Calculated properties

crystal, space group, system, theory, remark, result
Fe2CoNi, R3m, "(11-20) facet, 3.7 Å thick", r2SCAN+rVV10, doubtful: it includes the strain energy of another functional's geometry, surface energy γ 2.64 J m-2
LaScTl2Se4, P2/m, "neutral Se vacancy (next to 1 La, 2 Sc and 3 Tl), 32-atom cell, from the pure elements", r²SCAN, -, ΔEf 3.76 eV
Lu2S2Te, Immm, -, GGA-PBEsol, without LO-TO splitting, maximum zone-center phonon frequency (no LO-TO splitting) 318 cm^-1
LaZnGa3, P-1, -, r2SCAN+SOC, -, density of states N(E) averaged over approximately EF ± 0.4 eV 0.298 states/eV per atom
Y4SiGeS2, I-4m2, "P substituting for Ge, 1 in 4", HSEsol, -, density of states N(E) averaged over approximately EF ± 0.4 eV 0.125 states/eV per atom
Ir4Ag3, Fmmm, -, r²SCAN, -, density of states N(E) averaged over approximately EF ± 0.4 eV 0.678 states/eV per atom
MgLa2Y, I-4m2, "(100) facet, 7.4 Å thick", HSE, -, density of states N(E) averaged over approximately EF ± 0.2 eV 1.061 states/eV per atom
Rb2MgCdF6, Fm-3m, "(110) facet, 11.9 Å thick", r2SCAN+D3(BJ)-ATM, -, surface energy γ 1.03 J m-2
Ga4GeSb2Te, I-42m, "(100) facet, 15.1 Å thick", HSE, -, average nearest-neighbor distance 2.522 angstrom; slab thickness between the outermost nuclei 13.07 angstrom; minimum distance between any two atoms 2.401 angstrom
Sr2SiO4, Fddd, "(001) surface, 12.9 Å film", r2SCAN+D4, -, E_vac − E_CBM 1.92 eV
H4MnPO5F, P-1, "neutral O vacancy (site 2 of 5), 24-atom cell", optB86b-vdW+U, -, total spin magnetic moment of the cell 10 μB; maximum site-projected spin moment 4.651 μB
TlTaF6, Fm-3m, "(110) facet, 10.0 Å thick", GGA-PBEsol, -, surface energy γ 0.11 J m-2